- Si-site P complexed with H in the vicinity of the Si(001)–Si2N2O interface, 3.5 Å deep in Si, measured from interface 1: r2SCAN (remark: one site in one model; includes a wider rearrangement of the stack; an unsure charge correction; not checked against measurements) binding energy referenced to interstitial hydrogen 8.4 Å inside the silicon (positive when bound, Fermi level at the silicon valence band edge) 2.06 eV, binding energy Eb vs. H_i located 8.4 Å into the Si (EF at mid-gap of Si, positive = bound) 2.06 eV, energy gained on trapping H from an interstitial site 8.4 Å deep in the Si with EF at the bottom of the Si conduction band 2.09 eV